Computed values

Q: What does TPSS give for antimony (Pm-3m)?
A: The bulk modulus is 59 GPa.
Measurements on Sb (rhombohedral, R-3m) find a bulk modulus of 38.2 GPa.